Computed values

GFN1-xTB (tight binding) run on GaB7N8 in Imm2, #44 finished: mean atomic volume = 10 Å³/atom
r2SCAN meta-GGA run on Pb2GeMgTe4 in Cmmm, #65, at 2 GPa finished: mean atomic volume = 30 Å³/atom